DFT results

Q: What does r²SCAN on r²SCAN+rVV10 geometries give for a slab model of the orthorhombic Pca21 HfO2 (001) surface (free-standing, 3 cation layers) (polar along c, F⁻ addition (positive face) paired with O-to-F exchange (negative face), 1 of each per cell, in-plane area 26 Å²) (remark: not checked against measurements; the bare film is only metastable)?
A: The reaction energy per pair of surface charges added to the bare film, consuming HF and releasing H2O (negative = favorable) is -4.249 eV.

Q: What does LDA on r²SCAN+rVV10 geometries give for a free-standing (010) slab of antipolar orthorhombic (Pbca) ZrO2 with 6 cation layers (O exchanged for NH on both surfaces at 2 per 51 Å² each, indexed to lattice parameters 10.1, 5.3 and 5.1 Å) (remark: not checked against measurements; the bare film is only metastable)?
A: The energy of reaction of the bare film with NH3 to release H2O, per O replaced by NH (exothermic if negative) is 0.801 eV.